Calculated properties

crystal  symmetry  system  theory  remark  change in the rigid work of separation per Li atom (from the pure crystal's) [eV]  peak traction (in rigid separation) [GPa]  relative change in the peak traction (from the pure crystal's) [%]
C  Fd-3m  cleavage through a sheet of interstitial Li in the (111) plane, 4.56 Li per nm² or 1 per 4 primitive cells of the plane, neutral cell, cut between atomic planes 1.54 Å apart  r2SCAN meta-GGA  not checked against measurements  -7.05  58.3  -45.5